First-principles data

Compound & Case & Theory & Remark & Result \\
\hline
a-Si3N4 with 4.3 NH2/nm² and 4.3 NH/nm² & reaction Ru(chd)(CO)3 → Ru(chd)(CO)2* + CO (Ru(chd)(CO)3 = tricarbonyl(1,3-cyclohexadiene)ruthenium) at a full inhibitor layer of butanal (bound by butanal → C4H8O*; 0.9 per nm²), at a gas pressure of 10 Pa, in a 1.16 nm² simulation cell & transition-state theory on HSE06-D3(BJ)//r2SCAN+rVV10 & not checked against measurements; its edge-sharing tetrahedra may be unusually reactive; one patch of a glass that a learned potential made; the slab has a lower form; with estimated vibrations & −k_B d ln k_des/d(1/T) of the gaseous product at 250 °C 0.16 eV; log10 of the desorption rate constant of the gaseous product in s⁻¹ at 250 °C 12.5 \\
amorphous SiO2 surface with an OH density of 4.1 nm⁻² & reaction O-H* + InMe3 → O-InMe2* + CH4 (InMe3 = trimethylindium), at a gas pressure of 10 Pa, in a 1.45 nm² simulation cell & transition-state theory on rev-vdW-DF2//r2SCAN+rVV10 & not checked against measurements; one patch of a glass that a learned potential made; the slab has a lower form & −k_B d ln k_des/d(1/T) of the gaseous product at 250 °C 0.03 eV; log10 of the desorption rate constant of the gaseous product in s⁻¹ at 250 °C 12.9 \\
amorphous Al2O3 surface with an OH density of 7.2 nm⁻² & reaction [C8H17S]* + MoO2Cl2 → Cl* + [C8H17S]MoO2Cl at a full inhibitor layer of 1-octanethiol (bound by OctSH + OH* → C8H17S* + H2O; 4.5 per nm²), at a gas pressure of 10 Pa, in a 1.11 nm² simulation cell & transition-state theory on r2SCAN+rVV10 & not checked against measurements; one patch of a glass that a learned potential made; the slab has a lower form; with estimated vibrations & −k_B d ln k_des/d(1/T) of the gaseous product at 400 °C 1.05 eV; log10 of the pre-exponential factor for product desorption in s⁻¹ at 400 °C 19.5; log10 of the desorption rate constant of the gaseous product in s⁻¹ at 400 °C 11.6 \\
hydroxylated monoclinic ZrO2(-111), with 4.5 bridging OH per nm² & reaction C2H3O2* + H2 → AcOH + H* at a full inhibitor layer of acetic acid (bound by AcOH + OH* → C2H3O2* + H2O; 4.5 per nm²), 1.33 nm² cell, gas at 10 Pa & transition-state theory on r2SCAN+rVV10 & this method missed its lab check on layers' densities and losses; with estimated vibrations & −k_B d ln k_des/d(1/T) of the gaseous product at 250 °C 1.36 eV; log10 of the pre-exponential factor for product desorption in s⁻¹ at 250 °C 17.7; log10 of the desorption rate constant of the gaseous product in s⁻¹ at 250 °C 4.6 \\